{"formula": "Lu3SnC", "sg": "Pm-3m", "case": "r2SCAN structure", "xc": "hybrid DFT (HSE06)", "ballistic conductance per unit area across the (001) plane [×10¹⁵ S/m²]": 0.399, "ballistic conductance per unit area across the (110) plane [×10¹⁵ S/m²]": 0.358, "ballistic conductance per unit area across the (111) plane [×10¹⁵ S/m²]": 0.355}
{"formula": "gaseous RuCl3", "xc": "PBE0-D3(BJ)", "energy of the sextet relative to the quartet [kJ/mol]": 29.3, "energy of the doublet relative to the quartet [kJ/mol]": 43.3}
{"formula": "amorphous indium gallium oxide with an atomic In:Ga ratio of 1:1", "case": "Ga atom (bonded to 5 O; to 4 O without the defect; 3.46 Å from the defect) at an O vacancy (charge +2; the missing O was bonded to 3 In; nearest metals In at 1.9 Å, In at 2.3 Å, In at 2.4 Å, In at 3.1 Å and Ga at 3.2 Å)", "xc": "LAK on r2SCAN geometries", "remark": "such values missed their lab check; a learned potential made the glass; the sign means little, as η is near 1", "⁷¹Ga quadrupolar coupling constant C_Q [MHz]": 21.8}
{"formula": "anatase TiO2 with 2 Er for Ti and 1 O vacancy in 12 formula units", "case": "lowest arrangement found, stress-free, space group P1, the ideal anatase cell's axes a ≤ b", "xc": "DFT (PBEsol)", "remark": "the same calculation in PBEsol on the r2SCAN+rVV10 structure missed its lab check", "optical dielectric constant along the a axis": 5.80, "bb component of the electronic dielectric tensor": 5.25, "cc component of the high-frequency dielectric tensor ε∞": 5.33}